Calculations on the N-terminated Ta₂N(0001) (ε-Fe2N type)–Au(001) interface with r2SCAN+rVV10 yield a separation work of 1.52 J/m2, a metal–substrate work of adhesion W_a (not exceeding 2σ_metal) of 1.52 J/m2, a Young–Dupré contact angle of 85 deg and a separation between the metal and substrate slabs of 1.85 Å.
With r2SCAN+rVV10, we obtain for Nb(100)/monoclinic BiVO₄(010) (remark: this method failed a lab check: work of separation) an ideal work of separation (W_sep) of 2.90 J/m2.
With r2SCAN+rVV10, we obtain for K₂Se₃(100)/Ba₂TiO₄(10-1) an ideal work of separation (W_sep) of 0.79 J/m2, a shortest interatomic distance across the interface of 2.64 Å and an interfacial dipole energy of 1.50 eV.
With r2SCAN+rVV10, we obtain for hexagonal Si₃N₄(10-10)/CoF₂(100) an ideal work of separation (W_sep) of 1.48 J/m2, a shortest interatomic distance across the interface of 1.61 Å and an interfacial dipole energy of -1.33 eV.
With r2SCAN+rVV10, we obtain for AlInAs₂(100) [zincblende (110)]/InGaO₃(11-20) an ideal work of separation (W_sep) of 1.62 J/m2, a shortest interatomic distance across the interface of 1.72 Å and an interfacial dipole energy of 1.06 eV.
Calculations on Cmcm NiB(010) on I4/mmm SrGa4(112) with r2SCAN+rVV10 yield an ideal work of separation (W_sep) of 1.91 J/m2, a shortest interatomic distance across the interface of 2.37 Å and a contact potential across the interface of 1.32 eV.
With r2SCAN+rVV10, we obtain for rhombohedral GeTe(11-20)/rhombohedral LaAlO₃(11-20) an ideal work of separation (W_sep) of 0.62 J/m2, a shortest interatomic distance across the interface of 1.97 Å and an interfacial dipole energy of 0.69 eV.
Calculations on SrSnO₃(010)/Rb₂Te(110) with r2SCAN+rVV10 yield an ideal work of separation (W_sep) of 0.73 J/m2, a shortest interatomic distance across the interface of 2.71 Å and an interfacial dipole energy of 1.17 eV.
With r2SCAN+rVV10, we obtain for LaBO₃(101)/CaTe(100) an ideal work of separation (W_sep) of 0.55 J/m2, a shortest interatomic distance across the interface of 2.25 Å and an interfacial dipole energy of -1.02 eV.
Calculations on Rb₂SnCl₆(110)/ZnSe(110) with r2SCAN+rVV10 yield an ideal work of separation (W_sep) of 0.11 J/m2, a shortest interatomic distance across the interface of 2.68 Å and an interfacial dipole energy of -0.43 eV.
With r2SCAN+rVV10, we obtain for ScAl₃N₄(010) [wurtzite (11-20)]/cubic HfO₂(110) an ideal work of separation (W_sep) of 1.99 J/m2, a shortest interatomic distance across the interface of 1.78 Å and an interfacial dipole energy of 0.58 eV.
With r2SCAN+rVV10, we obtain for Sb₂S₃(100)/rhombohedral LaAlO₃(10-14) an ideal work of separation (W_sep) of 0.67 J/m2, a shortest interatomic distance across the interface of 2.29 Å and an interfacial dipole energy of 0.16 eV.